Calculated properties

Task: estimate the TASK result for Al_Ga close to the interface of the a-SiO2/a-InGaZnO4 heterostructure, model no. 2 (2.3 Å deep in a-InGaZnO4, measured from interface 1) (remark: one site in one model; shallow levels aren't counted).
Answer: Fermi-level-independent charge state in the band gap of amorphous InGaZnO4 0.00 e